Simulation summary

r²SCAN+rVV10 predicts that C15H19NO3S [P-1] has an atomic volume of 8.6 Å3/atom.